Computed values

The reaction O-H* + RuCp2 → O-Ru(C5H5)* + CpH (RuCp2 = bis(cyclopentadienyl)ruthenium) at a full inhibitor layer of butylphosphonic acid (bound by BuPO3H2 + OH* → PC4H10O3* + H2O; 3.4 per nm²) on OH-terminated amorphous SiO2 (4.1 OH nm⁻²) (10 Pa gas pressure, 1.45 nm² cell) was studied in transition-state theory on rev-vdW-DF2//r2SCAN+rVV10 (remark: not checked against measurements; a structure isn't fully relaxed; from a constrained structure, not a true saddle; one patch of a glass that a learned potential made; the final products' energy is unknown; the slab has a lower form; with estimated vibrations), where its log10 of the net rate per site in s⁻¹ at 150 °C, for this reaction in the absence of competing ones equals -74.6, its log10 of the net rate per site in s⁻¹ at 250 °C, for this reaction in the absence of competing ones equals -60.5 and its log10 of the net rate per site in s⁻¹ at 350 °C, for this reaction in the absence of competing ones equals -50.9.